the reaction Ir(acac)(CO)2* → Ir(CO)2* + acac* on Ir(211) precovered with 5.5 H per nm² (1.82 nm² cell, acac: acetylacetonate) was studied in harmonic transition-state theory on optB88-vdW//rev-vdW-DF2 (remark: the same calculation in rev-vdW-DF2 missed its lab check on clean surfaces' barriers; may be too fast, as any rise to the separated fragments isn't counted), where its log10 of the unblocked reaction probability per gas-surface encounter at 300 °C (no blocking by the layer) equals 0.0. N2H4* dissociation to 2 NH2* on Rh(211) pre-covered with 5.6 Cl atoms/nm² (supercell area of 1.07 nm²) was studied in harmonic transition-state theory on rev-vdW-DF2 (remark: this method missed its lab check on clean surfaces' barriers; any barrier to entering the layer is left out), where its log10 of the unblocked reaction probability per gas-surface encounter at 300 °C (no blocking by the layer) equals 0.0. the reaction Ru(hfac)2(CO)2* → Ru(hfac)2(CO)* + CO* on Ru(0001) precovered with 5.0 H per nm² (1.59 nm² cell, hfac: hexafluoroacetylacetonate) was studied in harmonic transition-state theory on r²SCAN+rVV10//rev-vdW-DF2 (remark: the same calculation in rev-vdW-DF2 missed its lab check on clean surfaces' barriers; the search may have missed a lower arrangement of the layer; any barrier to entering the layer is left out; may be too fast, as any rise to the separated fragments isn't counted), where its log10 of the unblocked reaction probability per gas-surface encounter at 300 °C (no blocking by the layer) equals 0.0. Within harmonic transition-state theory on RPBE//rev-vdW-DF2, Mo((CH3)3CN)2(N(CH3)2)2* → Mo((CH3)3CN)2(N(CH3)2)* + N(CH3)2* on Mo(110) at an Al precoverage of 14.3 nm⁻² (supercell area of 1.75 nm²) (remark: may be too fast, as any rise to the separated fragments isn't counted) is found to have a log₁₀ of the surface reaction probability per collision from the gas phase at 300 °C of -22.4.